DFT results

With DD-RSH-CAM, we obtain for vanadium-site Mo (Mo(V)) in triclinic magnesium pyrovanadate (atomic position 2i: 0.46, 0.15, 0.36) (remark: further charges may be stable) a transition level above valence band (+1/0) of 2.89 eV and a transition level below conduction band (+1/0) of 3.65 eV. Calculations on O vacancy in delafossite AgScO2 (R-3m) (in equilibrium with the phases into which the crystal would decompose) with r2SCAN with HSE06 band edges (remark: further charges may be stable) yield a formation energy with Fermi level in mid gap of 4.10 eV. With r2SCAN+rVV10, we obtain for a monoclinic zirconium tritelluride(101) slab (P2_1/m) (Te termination above Zr, Te, Te and Te) an outer atoms move out from slab middle (Te) of -0.16 Å. With DFT-HSE06, we obtain for the C-F pair (C(Al)–F(O)) in α-alumina (R-3c) (remark: C_Al–F_O(-3) has rearranged away from the named sites; C_Al–F_O can rearrange into a lower defect) a transition level above valence band (0/-3) of 5.42 eV and a transition level below conduction band (0/-3) of 2.68 eV. Calculations on a tetragonal SrZnPF(100) slab (P4/nmm) (SrZnPF termination above SrZnPF) with DFT-r2SCAN yield a tensile surface stress averaged over directions of 0.0 N/m. Calculations on the (310) surface of Ti5Se4 (I4/m) (ending in Se over Ti, Se and Ti) with DFT-r2SCAN yield an outer atoms move out from slab middle (Se) of 0.08 Å. Calculations on a randomly mixed alloy of CuSc0.1Al0.9O2 (R-3m) with DFT-r2SCAN yield a formation energy of -2.30 eV/atom. With r2SCAN with HSE06 band edges, we obtain for Ca-site Li (Li(Ca)) in garnet-type Ca3In2Si3O12 (at the chemical potential limit most favorable to the defect) (remark: further charges may be stable) a formation energy with Fermi level at valence band top (charge +1) of 2.72 eV, a formation energy with Fermi level at valence band top (charge 0) of 1.86 eV and a formation energy with Fermi level at valence band top (charge -1) of 3.56 eV. With r2SCAN with HSE06 band edges, we obtain for Mg-site Sc (Sc(Mg)) in hexagonal LiMg2RuH7 (P6_3/mmc) a unpaired electrons (charge +1) of 0.00 and a unpaired electrons (charge 0) of 1. Calculations on the (01-18) surface of CdGaSbS (R3m) (ending in half a plane of CdS over GaSb) with r2SCAN+rVV10 yield a mean surface energy of 0.67 J/m², a filled surface states above valence top of 0.39 eV and a mean tensile surface stress averaged over directions of 0.4 N/m. With r2SCAN with HSE06 band edges, we obtain for Ca-site Pm (Pm(Ca)) in monoclinic Sr2CaWO6 (P2_1/c) (remark: further charges may be stable) a zero phonon line (hole capture at charge 0) of 4.03 eV, a relaxation energy (hole capture at charge 0) of 0.83 eV, a mean phonon energy (hole capture at charge 0) of 82 meV, a lower bound on the Huang Rhys factor (hole capture at charge 0) of 10.2, a classical barrier to nonradiative capture (hole capture at charge 0) of 3.07 eV and an emission peak if radiative (hole capture at charge 0) of 3.20 eV. With r2SCAN with HSE06 band edges, we obtain for Ca-site Li (Li(Ca)) in orthorhombic Ca4MgSi2N6 (Fddd) (Wyckoff position 16g (0.12, 0.12, 0.47), chemical potential limit giving the lowest defect formation energy) (remark: further charges may be stable) a formation energy with Fermi level at valence band top (charge 0) of 2.20 eV and a formation energy with Fermi level at valence band top (charge -1) of 2.64 eV. With DFT-r2SCAN, we obtain for O-site F (F(O)) in hafnon (hafnium silicate) a metastable transition level above valence band (+1/0) of 5.32 eV. With DFT-HSE06, we obtain for the Sn-Ni pair (Sn(Si)–Ni(i)) in diamond cubic silicon (Fd-3m) (remark: Sn_Si–Ni_i(0) is lower with its parts further apart) a binding energy (positive if they attract) (Fermi level at mid-gap) of -0.11 eV, a binding energy (positive if they attract) (Fermi level at the conduction band's bottom) of -0.11 eV and a binding energy (positive if they attract) (between neutral defects) of -0.11 eV. With DFT-HSE06, we obtain for Ba-site K (K(Ba)) in monoclinic Ba2MgGa2P4 (C2/m) a transition level above valence band (+1/-1) of 0.59 eV and a transition level below conduction band (+1/-1) of 0.33 eV. With DFT-HSE06, we obtain for O-site C (C(O)) in sanbornite (barium disilicate) (Wyckoff position 4c at (0.34, 0.25, 0.04)) a transition level above valence band (+2/+1) of 0.90 eV, a transition level below conduction band (+2/+1) of 5.70 eV, a transition level above valence band (+1/0) of 0.95 eV, a transition level below conduction band (+1/0) of 5.65 eV, a transition level above valence band (0/-1) of 3.66 eV and a transition level below conduction band (0/-1) of 2.95 eV. With DFT-HSE06, we obtain for a random alloy of BP0.369As0.631 (F-43m) a theoretical band gap with spin-orbit coupling of 1.81 eV and a theoretical gap bowing of 0.11 eV. Calculations on N on S's site in Ag2BeGeS4 (I-4) (in the growth that favours it most) with r2SCAN with HSE06 band edges yield a formation energy with Fermi level in mid gap of 2.21 eV. Calculations on Se-site O (O(Se)) in marcasite-type iron diselenide (Pnnm) with r2SCAN with HSE06 band edges (remark: further charges may be stable) yield a zero phonon line (hole capture at charge -1) of 0.91 eV, a relaxation energy (hole capture at charge -1) of 0.14 eV, a mean phonon energy (hole capture at charge -1) of 29 meV, a lower bound on the Huang Rhys factor (hole capture at charge -1) of 4.9, a classical barrier to nonradiative capture (hole capture at charge -1) of 1.03 eV and an emission peak if radiative (hole capture at charge -1) of 0.77 eV. Calculations on a monoclinic BaPt2Si2(31-3) slab (C2/c) (BaPt2Si termination above 2 Si) with DFT-r2SCAN yield a tensile surface stress averaged over directions of 0.4 N/m. Calculations on a randomly mixed alloy of Sc0.125Al1.875O3 (R-3c) with DFT-HSE06 yield a theoretical band gap of 7.56 eV. With r2SCAN with HSE06 band edges, we obtain for Hg-site La (La(Hg)) in cubic HgRh2Se4 (Fd-3m) (at the chemical potential limit most favorable to the defect) (remark: further charges may be stable) a formation energy with Fermi level in mid gap of 1.84 eV. With DFT-r2SCAN, we obtain for CaBiCr2O8 (I-4m2) a volume of 13.8 Å³/atom. With DFT-HSE06, we obtain for an orthorhombic Ba2ZrF8(011) slab (Pnma) (F termination above Ba, F, F and 2 F, from the bulk band edges) an electron affinity of 0.25 eV. With DFT-HSE06, we obtain for the Te self-interstitial (Te(i)) in orthorhombic Cd4TeSe3 (Pmm2) (remark: further charges may be stable) a transition level above valence band (+2/0) of 0.56 eV and a transition level below conduction band (+2/0) of 0.72 eV. With r2SCAN+rVV10, we obtain for a monoclinic Cu2SiTe3(010) slab (Cc) (a half layer of Cu2Te2 termination above CuSiTe2) a surface energy of 0.65 J/m2. With r2SCAN+rVV10, we obtain for rhombohedral ZrHSeBr (R3m) a formation energy of -1.33 eV/atom. Calculations on a tetragonal BaHo2PdO5(101) slab (P4/mbm) (Ho termination above O) with DFT-r2SCAN yield an outer atoms move out from slab middle (Ho) of -0.31 Å. Calculations on Pb2SeBr2 (R-3m) with r2SCAN+rVV10 yield a layer electron affinity of 4.66 eV, a layer thickness between outermost nuclei of 6.97 Å, a layer strain when freed of -0.2 %, a layer spacing in the crystal of 9.87 Å and a shortest contact between layers of 3.86 Å. With DFT-r2SCAN, we obtain for a self-trapped hole (STH) in orthorhombic BaAl4O7 (Pnma) a trapping energy of 1.15 eV, a level above valence band of 2.72 eV, a distortion energy of 1.57 eV and a hopping barrier of 0.41 eV. Calculations on a randomly mixed alloy of Ba5Nb2.5Ta1.5O15 (P-3m1) with DFT-HSE06 yield a theoretical band gap of 4.20 eV. Calculations on a monoclinic La2ScAlS6(001) slab (P2_1/c) (a half layer of La2S2 termination above 2 S, ScAl, 2 S and La2S2) with DFT-r2SCAN yield an outer atoms move out from slab middle (La) of -0.38 Å and an outer atoms move out from slab middle (S) of 0.11 Å.